Simulation summary

Formula, Symmetry, Functional, Remark, Formation energy referenced to the P4mm phases of TiRu2NiAl2 and TiRu2NiSi2 [meV/atom]
TiRu2NiAlSi, "I4mm, tetragonal", BEEF-vdW, doubtful: it includes the strain energy of another functional's geometry, -24.59